Calculated properties

We ran VASP (PBE, k-mesh) on OV⁰ (Sn+Sn+Sn cap) in 3C-SiC at strain ε = (+0.8, +0.8, −1.5)% and found that its ZPL energy is 0.8921 eV.